Computed values

| formula | system | method | remark | substitution energy [eV] |
|---|---|---|---|---|
| CdI2-type tin diselenide | iridium atom occupying a tin lattice site (IrSn), 1 in 9 | r2SCAN-L | doubtful: it includes the strain energy of another functional's geometry | 0.20 |